DFT results

DFT (LDA) gives TaMoAs2 (space group Imm2, #44) a compression modulus of 206 GPa.